Relaxed structures from a DFT study of the etch step *AlF + *O + HCl(g) → *AlF-Cl + *O-H (HCl splitting its H-Cl bond) on fluorinated α-Al2O3(1-102), with 8.2 terminal F and 8.2 bridging F per nm²

They can include metastable forms, forms that only their symmetry keeps from distorting, and reference structures, such as a clean host or a free molecule. Many lattices were held, and may come from another functional. Learned potentials proposed many of the starting structures, and made any amorphous part.

A slab (60 Al, 1 Cl, 40 F, 1 H and 70 O atoms), relaxed in r2SCAN+rVV10 with the first 60 atoms held:
172
Lattice="10.7983 0 0 0.6738 11.2722 0 0 0 30" pbc="T T F"
F 8.85 0.266 6
F 0.411 1.904 6.001
F 4.666 2.52 6.001
F 7.025 4.159 6.001
F 0.482 4.775 6.001
F 2.84 6.413 6.001
F 7.095 7.029 6
F 9.453 8.667 6.001
F 2.911 9.284 6.001
F 5.269 10.922 6.001
F 1.98 0.335 7.452
F 6.678 0.714 7.452
F 8.594 2.59 7.452
F 2.493 2.968 7.452
F 4.409 4.844 7.452
F 9.107 5.222 7.452
F 11.023 7.099 7.452
F 4.922 7.477 7.452
F 6.838 9.353 7.452
F 0.738 9.731 7.452
Al 8.525 0.551 7.565
Al 0.829 1.789 7.566
Al 4.34 2.805 7.566
Al 7.442 4.043 7.565
Al 10.954 5.06 7.566
Al 3.258 6.297 7.566
Al 6.769 7.314 7.565
Al 9.871 8.552 7.565
Al 2.585 9.569 7.565
Al 5.686 10.806 7.566
O 10.213 0.896 8.395
O 4.372 1.134 8.395
O 6.029 3.15 8.395
O 10.986 3.389 8.395
O 1.844 5.405 8.395
O 6.802 5.643 8.395
O 8.458 7.659 8.395
O 2.617 7.898 8.395
O 4.273 9.914 8.395
O 9.231 10.152 8.395
Al 2.865 0.33 9.176
Al 6.187 1.45 9.176
Al 9.479 2.585 9.176
Al 2.002 3.704 9.176
Al 5.295 4.839 9.176
Al 8.616 5.959 9.176
Al 1.11 7.094 9.176
Al 4.431 8.213 9.176
Al 7.724 9.348 9.176
Al 11.045 10.468 9.176
O 8.004 1.367 9.489
O 1.796 1.802 9.488
O 3.819 3.622 9.489
O 8.411 4.057 9.489
O 10.433 5.876 9.489
O 4.226 6.311 9.489
O 6.248 8.13 9.489
O 10.84 8.565 9.489
O 2.063 10.385 9.489
O 6.655 10.82 9.489
O 5.905 4.403 10.848
O 7.921 6.237 10.839
O 1.731 6.661 10.842
O 8.334 8.931 10.848
O 5.489 1.723 10.856
O 10.096 2.147 10.854
O 1.317 3.973 10.855
O 3.745 8.498 10.851
O 10.349 10.746 10.854
O 4.149 11.178 10.858
Al 8.592 0.936 11.196
Al 1.109 2.056 11.196
Al 4.403 3.187 11.195
Al 7.725 4.295 11.193
Al 11.029 5.429 11.185
Al 3.544 6.556 11.189
Al 6.844 7.694 11.188
Al 10.146 8.817 11.188
Al 2.644 9.947 11.193
Al 5.969 11.073 11.191
O 7.093 0.098 11.93
O 1.23 0.349 11.929
O 2.914 2.351 11.932
O 7.847 2.587 11.908
O 9.537 4.577 11.851
O 3.665 4.85 11.917
O 5.349 6.858 11.912
O 10.282 7.11 11.882
O 1.156 9.116 11.918
O 6.094 9.373 11.923
Al 3.031 0.643 12.633
Al 6.359 1.769 12.633
Al 9.649 2.912 12.64
Al 2.165 4.03 12.649
Al 5.5 5.143 12.624
Al 8.797 6.241 12.586
Al 1.267 7.388 12.614
Al 4.606 8.532 12.625
Al 7.886 9.661 12.649
Al 11.193 10.782 12.636
O 3.089 7.309 12.941
O 7.723 7.735 12.942
O 4.84 0.546 12.987
O 9.448 0.972 12.988
O 0.676 2.795 12.991
O 5.272 3.213 12.984
O 7.297 5.019 12.951
O 1.086 5.48 12.981
O 9.706 9.566 12.978
O 3.508 9.992 12.986
O 9.406 5.781 14.193
O 8.962 3.144 14.337
O 4.751 5.376 14.307
O 0.612 7.664 14.309
O 5.173 8.089 14.323
O 2.358 0.89 14.371
O 6.922 1.353 14.363
O 2.771 3.583 14.384
O 7.18 9.946 14.375
O 0.971 10.366 14.357
Al 3.676 6.832 14.568
Al 10.311 9.063 14.646
Al 2.776 10.27 14.637
Al 5.446 0.139 14.651
Al 8.756 1.297 14.656
Al 1.271 2.378 14.67
Al 4.598 3.498 14.652
Al 7.993 4.74 14.723
Al 11.101 5.795 14.684
Al 7.198 7.849 14.655
O 7.072 6.221 15.299
O 0.558 4.057 15.45
O 2.228 6.074 15.391
O 8.811 8.431 15.405
O 2.949 8.597 15.428
O 10.583 1.573 15.463
O 4.725 1.796 15.469
O 6.363 3.838 15.501
O 4.644 10.559 15.476
O 9.575 10.888 15.478
Al 4.66 8.824 16.049
Al 5.725 5.481 16.143
Al 8.163 9.96 16.08
Al 2.244 4.432 16.204
Al 11.27 11.161 16.228
Al 3.295 0.905 16.252
Al 6.435 2.169 16.253
Al 9.939 3.192 16.281
F 4.468 6.85 16.288
Al 1.532 7.627 16.252
F 6.495 8.451 16.268
F 6.369 0.114 16.417
F 8.251 1.97 16.399
F 2.19 2.357 16.411
F 4.143 4.326 16.434
F 8.767 4.511 16.394
F 10.867 6.526 16.4
F 11.204 9.118 16.365
F 2.311 11.003 16.396
H 9.434 6.712 17.583
F 6.195 6.305 17.733
F 10.178 0.012 17.814
F 3.708 0.643 17.818
F 6.096 2.496 17.83
F 10.381 2.971 17.843
F 1.979 4.709 17.797
F 2.154 7.699 17.779
F 4.977 8.809 17.809
F 7.813 9.454 17.779
Al 6.642 8.042 18.263
Cl 8.846 6.917 18.722
F 6.497 8.122 19.883

A slab (60 Al, 1 Cl, 40 F, 1 H and 70 O atoms), relaxed in r2SCAN+rVV10 with the first 60 atoms held:
172
Lattice="10.7983 0 0 0.6738 11.2722 0 0 0 30" pbc="T T F"
F 8.85 0.266 6
F 0.411 1.904 6.001
F 4.666 2.52 6.001
F 7.025 4.159 6.001
F 0.482 4.775 6.001
F 2.84 6.413 6.001
F 7.095 7.029 6
F 9.453 8.667 6.001
F 2.911 9.284 6.001
F 5.269 10.922 6.001
F 1.98 0.335 7.452
F 6.678 0.714 7.452
F 8.594 2.59 7.452
F 2.493 2.968 7.452
F 4.409 4.844 7.452
F 9.107 5.222 7.452
F 11.023 7.099 7.452
F 4.922 7.477 7.452
F 6.838 9.353 7.452
F 0.738 9.731 7.452
Al 8.525 0.551 7.565
Al 0.829 1.789 7.566
Al 4.34 2.805 7.566
Al 7.442 4.043 7.565
Al 10.954 5.06 7.566
Al 3.258 6.297 7.566
Al 6.769 7.314 7.565
Al 9.871 8.552 7.565
Al 2.585 9.569 7.565
Al 5.686 10.806 7.566
O 10.213 0.896 8.395
O 4.372 1.134 8.395
O 6.029 3.15 8.395
O 10.986 3.389 8.395
O 1.844 5.405 8.395
O 6.802 5.643 8.395
O 8.458 7.659 8.395
O 2.617 7.898 8.395
O 4.273 9.914 8.395
O 9.231 10.152 8.395
Al 2.865 0.33 9.176
Al 6.187 1.45 9.176
Al 9.479 2.585 9.176
Al 2.002 3.704 9.176
Al 5.295 4.839 9.176
Al 8.616 5.959 9.176
Al 1.11 7.094 9.176
Al 4.431 8.213 9.176
Al 7.724 9.348 9.176
Al 11.045 10.468 9.176
O 8.004 1.367 9.489
O 1.796 1.802 9.488
O 3.819 3.622 9.489
O 8.411 4.057 9.489
O 10.433 5.876 9.489
O 4.226 6.311 9.489
O 6.248 8.13 9.489
O 10.84 8.565 9.489
O 2.063 10.385 9.489
O 6.655 10.82 9.489
O 7.913 6.231 10.835
O 1.726 6.659 10.847
O 3.741 8.496 10.849
O 8.337 8.927 10.845
O 10.353 10.754 10.848
O 5.489 1.724 10.853
O 10.094 2.161 10.858
O 1.311 3.974 10.856
O 5.908 4.405 10.851
O 4.148 11.177 10.857
Al 8.591 0.934 11.195
Al 1.111 2.055 11.198
Al 4.402 3.184 11.197
Al 7.719 4.286 11.191
Al 11.034 5.433 11.191
Al 3.544 6.552 11.192
Al 6.832 7.701 11.184
Al 10.151 8.824 11.19
Al 2.647 9.952 11.193
Al 5.967 11.072 11.193
O 7.095 0.098 11.916
O 1.231 0.351 11.927
O 2.914 2.347 11.93
O 7.848 2.591 11.904
O 9.539 4.607 11.914
O 3.659 4.843 11.906
O 5.347 6.851 11.901
O 10.273 7.107 11.885
O 1.159 9.118 11.904
O 6.092 9.368 11.909
Al 8.769 6.257 12.548
Al 3.031 0.64 12.644
Al 6.358 1.764 12.634
Al 9.649 2.9 12.644
Al 5.492 5.143 12.629
Al 1.276 7.402 12.61
Al 4.598 8.535 12.619
Al 7.897 9.665 12.641
Al 11.201 10.786 12.638
Al 2.171 4.019 12.653
O 3.092 7.305 12.944
O 7.708 7.721 12.929
O 4.843 0.54 12.984
O 9.447 0.974 12.992
O 0.675 2.79 12.991
O 5.279 3.214 12.982
O 7.313 5.026 12.967
O 1.083 5.472 12.991
O 9.718 9.569 12.962
O 3.505 9.99 12.986
O 6.931 1.351 14.347
O 8.957 3.172 14.323
O 4.742 5.366 14.287
O 9.404 5.915 14.308
O 0.615 7.665 14.281
O 5.175 8.083 14.3
O 7.194 9.94 14.33
O 2.359 0.887 14.374
O 2.769 3.573 14.378
O 0.985 10.363 14.352
Al 3.707 6.843 14.582
Al 7.077 7.875 14.619
Al 10.333 9.087 14.643
Al 5.46 0.118 14.651
Al 8.753 1.28 14.671
Al 1.272 2.37 14.673
Al 4.598 3.51 14.657
Al 0.462 5.806 14.721
Al 2.796 10.251 14.659
Al 7.893 4.667 14.751
H 9.182 6.687 14.915
O 7.049 6.221 15.29
O 8.82 8.359 15.31
O 0.568 4.06 15.449
O 2.262 6.064 15.404
O 10.566 1.572 15.46
O 4.726 1.794 15.457
O 6.356 3.824 15.516
O 2.97 8.584 15.462
O 4.64 10.546 15.479
O 9.571 10.831 15.483
Al 8.148 9.864 16.117
Al 3.304 0.9 16.248
Al 2.268 4.406 16.24
F 6.533 8.566 16.201
Al 4.681 8.827 16.162
Al 11.265 11.154 16.249
Al 6.42 2.13 16.269
Al 9.95 3.205 16.304
Al 5.756 5.478 16.254
F 4.504 6.854 16.277
Al 1.567 7.628 16.347
F 6.364 0.106 16.372
F 8.244 1.953 16.387
F 2.191 2.362 16.413
F 4.142 4.307 16.432
F 8.75 4.494 16.368
F 10.927 6.527 16.378
F 11.227 9.108 16.369
F 2.309 11.005 16.399
F 10.183 0.035 17.828
F 3.722 0.647 17.811
F 6.084 2.488 17.834
F 10.407 2.959 17.85
F 1.981 4.727 17.814
F 6.09 6.16 17.826
F 2.241 7.713 17.84
F 7.829 9.535 17.811
F 5.068 8.744 17.854
Cl 8.74 6.932 18.402
Al 6.873 7.92 18.529
F 6.345 8.211 20.04

A slab (60 Al, 1 Cl, 40 F, 1 H and 70 O atoms), relaxed in r2SCAN+rVV10 with the first 60 atoms held:
172
Lattice="10.7983 0 0 0.6738 11.2722 0 0 0 30" pbc="T T F"
F 8.85 0.266 6
F 0.411 1.904 6.001
F 4.666 2.52 6.001
F 7.025 4.159 6.001
F 0.482 4.775 6.001
F 2.84 6.413 6.001
F 7.095 7.029 6
F 9.453 8.667 6.001
F 2.911 9.284 6.001
F 5.269 10.922 6.001
F 1.98 0.335 7.452
F 6.678 0.714 7.452
F 8.594 2.59 7.452
F 2.493 2.968 7.452
F 4.409 4.844 7.452
F 9.107 5.222 7.452
F 11.023 7.099 7.452
F 4.922 7.477 7.452
F 6.838 9.353 7.452
F 0.738 9.731 7.452
Al 8.525 0.551 7.565
Al 0.829 1.789 7.566
Al 4.34 2.805 7.566
Al 7.442 4.043 7.565
Al 10.954 5.06 7.566
Al 3.258 6.297 7.566
Al 6.769 7.314 7.565
Al 9.871 8.552 7.565
Al 2.585 9.569 7.565
Al 5.686 10.806 7.566
O 10.213 0.896 8.395
O 4.372 1.134 8.395
O 6.029 3.15 8.395
O 10.986 3.389 8.395
O 1.844 5.405 8.395
O 6.802 5.643 8.395
O 8.458 7.659 8.395
O 2.617 7.898 8.395
O 4.273 9.914 8.395
O 9.231 10.152 8.395
Al 2.865 0.33 9.176
Al 6.187 1.45 9.176
Al 9.479 2.585 9.176
Al 2.002 3.704 9.176
Al 5.295 4.839 9.176
Al 8.616 5.959 9.176
Al 1.11 7.094 9.176
Al 4.431 8.213 9.176
Al 7.724 9.348 9.176
Al 11.045 10.468 9.176
O 8.004 1.367 9.489
O 1.796 1.802 9.488
O 3.819 3.622 9.489
O 8.411 4.057 9.489
O 10.433 5.876 9.489
O 4.226 6.311 9.489
O 6.248 8.13 9.489
O 10.84 8.565 9.489
O 2.063 10.385 9.489
O 6.655 10.82 9.489
O 5.908 4.411 10.85
O 7.923 6.235 10.85
O 8.338 8.921 10.85
O 5.494 1.726 10.85
O 10.093 2.157 10.85
O 1.309 3.98 10.851
O 1.723 6.665 10.85
O 3.738 8.488 10.851
O 10.352 10.743 10.851
O 4.153 11.175 10.85
Al 8.593 0.93 11.191
Al 1.11 2.051 11.191
Al 4.407 3.184 11.191
Al 7.724 4.305 11.191
Al 11.021 5.439 11.191
Al 3.539 6.559 11.191
Al 6.837 7.693 11.191
Al 10.153 8.814 11.191
Al 2.652 9.947 11.191
Al 5.969 11.069 11.191
O 7.1 0.093 11.91
O 1.232 0.345 11.911
O 2.915 2.347 11.911
O 7.847 2.599 11.912
O 9.529 4.601 11.908
O 3.661 4.853 11.911
O 5.344 6.856 11.909
O 10.276 7.108 11.911
O 1.16 9.11 11.91
O 6.091 9.362 11.909
Al 3.039 0.639 12.628
Al 6.354 1.762 12.629
Al 9.651 2.896 12.63
Al 2.168 4.018 12.629
Al 5.468 5.15 12.628
Al 8.783 6.272 12.628
Al 1.283 7.403 12.63
Al 4.599 8.526 12.629
Al 7.897 9.658 12.628
Al 11.212 10.78 12.629
O 4.855 0.535 12.97
O 9.452 0.967 12.97
O 0.668 2.791 12.971
O 5.267 3.221 12.969
O 7.283 5.043 12.967
O 1.082 5.476 12.972
O 3.098 7.298 12.971
O 7.697 7.73 12.969
O 9.712 9.553 12.97
O 3.512 9.984 12.969
O 2.352 0.89 14.329
O 6.944 1.329 14.332
O 8.968 3.149 14.336
O 2.755 3.584 14.335
O 4.78 5.401 14.33
O 9.37 5.832 14.326
O 0.596 7.654 14.334
O 5.186 8.092 14.332
O 7.21 9.909 14.328
O 1.001 10.343 14.33
Al 5.468 0.105 14.645
Al 8.76 1.241 14.646
Al 1.278 2.356 14.644
Al 4.578 3.496 14.644
Al 7.898 4.623 14.644
Al 0.382 5.754 14.647
Al 3.71 6.871 14.647
Al 7.006 8.006 14.645
Al 10.323 9.125 14.646
Al 2.818 10.259 14.644
O 10.57 1.555 15.417
O 4.733 1.795 15.421
O 6.391 3.812 15.421
O 0.547 4.054 15.429
O 2.197 6.065 15.429
O 7.16 6.299 15.415
O 8.816 8.322 15.421
O 2.976 8.558 15.423
O 4.631 10.576 15.421
O 9.591 10.811 15.424
Al 3.319 0.902 16.246
Al 6.423 2.14 16.246
Al 9.929 3.159 16.249
Al 2.243 4.387 16.229
Al 5.748 5.413 16.246
Al 4.666 8.905 16.247
Al 8.839 6.655 16.273
Al 1.561 7.669 16.252
Al 8.177 9.917 16.256
Al 11.278 11.159 16.251
F 6.35 0.1 16.359
F 8.272 1.982 16.364
F 2.163 2.35 16.356
F 4.089 4.227 16.353
F 8.786 4.622 16.376
F 10.677 6.496 16.369
F 4.595 6.865 16.362
F 6.511 8.747 16.36
F 11.212 9.118 16.366
F 2.327 10.995 16.359
F 10.288 0.161 17.821
F 3.726 0.793 17.816
F 6.107 2.412 17.817
F 10.385 3.003 17.802
F 1.982 4.624 17.823
F 6.144 5.281 17.817
F 8.371 7.03 17.783
F 1.993 7.523 17.813
F 4.332 9.191 17.812
F 8.597 9.832 17.823
H 0.688 5.094 19.395
Cl 10.389 5.736 19.548

A slab (60 Al, 1 Cl, 40 F, 1 H and 70 O atoms), relaxed in r2SCAN+rVV10 with the first 60 atoms held:
172
Lattice="10.7983 0 0 0.6738 11.2722 0 0 0 30" pbc="T T F"
F 8.85 0.266 6
F 0.411 1.904 6.001
F 4.666 2.52 6.001
F 7.025 4.159 6.001
F 0.482 4.775 6.001
F 2.84 6.413 6.001
F 7.095 7.029 6
F 9.453 8.667 6.001
F 2.911 9.284 6.001
F 5.269 10.922 6.001
F 1.98 0.335 7.452
F 6.678 0.714 7.452
F 8.594 2.59 7.452
F 2.493 2.968 7.452
F 4.409 4.844 7.452
F 9.107 5.222 7.452
F 11.023 7.099 7.452
F 4.922 7.477 7.452
F 6.838 9.353 7.452
F 0.738 9.731 7.452
Al 8.525 0.551 7.565
Al 0.829 1.789 7.566
Al 4.34 2.805 7.566
Al 7.442 4.043 7.565
Al 10.954 5.06 7.566
Al 3.258 6.297 7.566
Al 6.769 7.314 7.565
Al 9.871 8.552 7.565
Al 2.585 9.569 7.565
Al 5.686 10.806 7.566
O 10.213 0.896 8.395
O 4.372 1.134 8.395
O 6.029 3.15 8.395
O 10.986 3.389 8.395
O 1.844 5.405 8.395
O 6.802 5.643 8.395
O 8.458 7.659 8.395
O 2.617 7.898 8.395
O 4.273 9.914 8.395
O 9.231 10.152 8.395
Al 2.865 0.33 9.176
Al 6.187 1.45 9.176
Al 9.479 2.585 9.176
Al 2.002 3.704 9.176
Al 5.295 4.839 9.176
Al 8.616 5.959 9.176
Al 1.11 7.094 9.176
Al 4.431 8.213 9.176
Al 7.724 9.348 9.176
Al 11.045 10.468 9.176
O 8.004 1.367 9.489
O 1.796 1.802 9.488
O 3.819 3.622 9.489
O 8.411 4.057 9.489
O 10.433 5.876 9.489
O 4.226 6.311 9.489
O 6.248 8.13 9.489
O 10.84 8.565 9.489
O 2.063 10.385 9.489
O 6.655 10.82 9.489
O 5.904 4.403 10.848
O 7.92 6.237 10.838
O 1.731 6.66 10.841
O 8.334 8.932 10.847
O 5.488 1.723 10.855
O 10.096 2.147 10.853
O 1.317 3.973 10.854
O 3.744 8.499 10.85
O 10.349 10.747 10.853
O 4.149 11.178 10.858
Al 8.593 0.936 11.196
Al 1.109 2.056 11.197
Al 4.402 3.187 11.195
Al 7.725 4.294 11.193
Al 11.028 5.428 11.186
Al 3.543 6.555 11.189
Al 6.844 7.695 11.188
Al 10.147 8.817 11.189
Al 2.643 9.947 11.193
Al 5.968 11.074 11.191
O 9.536 4.577 11.848
O 7.093 0.098 11.93
O 1.229 0.349 11.928
O 2.914 2.351 11.931
O 7.846 2.587 11.906
O 3.665 4.85 11.917
O 5.349 6.858 11.912
O 10.281 7.11 11.879
O 1.155 9.117 11.916
O 6.094 9.373 11.922
Al 3.03 0.643 12.632
Al 6.359 1.769 12.633
Al 9.65 2.913 12.64
Al 2.163 4.032 12.65
Al 5.5 5.143 12.624
Al 8.797 6.241 12.583
Al 1.267 7.387 12.613
Al 4.605 8.533 12.624
Al 7.886 9.662 12.647
Al 11.192 10.782 12.637
O 7.297 5.019 12.95
O 3.09 7.308 12.938
O 7.723 7.735 12.939
O 4.84 0.546 12.986
O 9.448 0.973 12.988
O 0.675 2.795 12.99
O 5.271 3.213 12.983
O 1.084 5.48 12.983
O 9.706 9.565 12.979
O 3.507 9.992 12.985
O 9.404 5.783 14.19
O 8.961 3.146 14.334
O 4.753 5.378 14.309
O 0.613 7.666 14.301
O 5.172 8.089 14.323
O 2.357 0.89 14.369
O 6.921 1.352 14.366
O 2.771 3.583 14.383
O 7.177 9.945 14.373
O 0.969 10.369 14.358
Al 5.445 0.137 14.649
Al 3.674 6.834 14.566
Al 10.312 9.057 14.645
Al 2.773 10.267 14.636
Al 8.758 1.302 14.658
Al 1.269 2.379 14.671
Al 4.595 3.496 14.651
Al 7.997 4.742 14.723
Al 11.095 5.803 14.693
Al 7.203 7.849 14.651
O 7.071 6.224 15.298
O 2.239 6.074 15.39
O 8.808 8.434 15.402
O 2.946 8.595 15.43
O 10.581 1.577 15.467
O 4.725 1.794 15.467
O 6.361 3.837 15.499
O 0.559 4.056 15.45
O 4.643 10.556 15.476
O 9.575 10.89 15.478
Al 4.655 8.822 16.045
Al 5.721 5.48 16.127
Al 8.166 9.961 16.075
Al 3.294 0.903 16.249
Al 6.436 2.17 16.248
Al 2.243 4.436 16.201
Al 11.27 11.158 16.224
Al 9.942 3.2 16.287
F 4.474 6.853 16.293
Al 1.526 7.616 16.266
F 6.49 8.451 16.27
F 6.368 0.103 16.421
F 8.248 1.969 16.399
F 2.192 2.354 16.411
F 4.145 4.325 16.432
F 8.758 4.505 16.391
F 10.883 6.523 16.386
F 11.206 9.119 16.365
F 2.312 11.004 16.395
F 6.205 6.308 17.733
F 10.184 0.016 17.812
F 3.715 0.637 17.815
F 6.092 2.481 17.828
F 1.991 4.701 17.799
F 2.169 7.704 17.787
F 4.98 8.807 17.819
F 7.816 9.44 17.783
F 10.374 2.979 17.853
Al 6.635 8.042 18.229
Cl 8.939 6.861 18.593
H 8.652 6.995 19.843
F 6.572 8.078 19.864
